Formula, Symmetry, System, Theory, Remark, (3+/2+) level relative to the valence band maximum [eV], (3+/2+) level's depth below the conduction band minimum [eV], (2+/+) level relative to the valence band maximum [eV], (2+/+) level's depth below the conduction band minimum [eV], (+/0) level relative to the valence band maximum [eV], (+/0) level's depth below the conduction band minimum [eV]
wurtzite InN, P63mc, interstitial B, HSE06 + a hydrogenic model with r2SCAN's band mass, an unsure finite-size correction; a lower state may be missing; this method missed its lab check, 0.63, 0.05, 0.66, 0.02, 0.68, 0.00